DFT results

Task: estimate the PBEsol result for Ru₄IrCu₃Al₆ (space group #38) ((001) plane strained biaxially by +0.5%).
Answer: calculated band gap 0.00 eV